Computed values

At the PET-MAD-S 1.6+D3(BJ) (machine-learned potential) level, Sc2H2IBr3 (space group P3m1) shows an elastic constant C44 of 9.08 GPa and a Poisson's ratio from the Hill-averaged bulk and shear moduli of 0.237.
At the r2SCAN level, ZrSe (space group P-62m, no. 189) shows a density of electronic states g(E) within roughly 0.2 eV on either side of the Fermi level of 0.312 states/eV per atom, a GH of 42.32 GPa, an isotropic Young's modulus in the Voigt–Reuss–Hill (VRH) scheme of 111.8 GPa, an elastic constant C11 of 142.6 GPa, an elastic constant C12 of 93.65 GPa and an elastic constant C13 of 67.92 GPa.
According to r2SCAN+D3(BJ), TiRe2S4Se2 (space group P3m1, no. 156) (external pressure of 1 GPa) has a (V − V0)/V0 of -2.287 %.
At the PBEsol level, KCO2H (space group Cmcm) shows an average volume per atom of 13.6 A^3/atom.
According to r2SCAN, Ag3NO3Se (space group R3c, no. 161) (uniaxially strained by +0.5% along [1-100]) (remark: doubtful) has a harmonic mean of the directional hole effective masses of 1.529 m₀.
According to HSE06, Sc2GeTe (space group P-3m1, no. 164) has a calculated Eg of 0.00 eV.
According to r2SCAN, AgTiTe2 (space group Cm, no. 8) has a ρ_calc of 6.509 g/cm^3, an average nearest-neighbour interatomic distance of 2.749 Å, an a of 6.903 Å, a b-axis length of 3.989 Å, a c of 7.954 Å and a lattice parameter β (conventional cell) of 106.8 degrees.
At the PBEsol level, Sc2VAsO8 (space group Amm2, no. 38) shows a ΔEf of -2.57 eV atom⁻¹.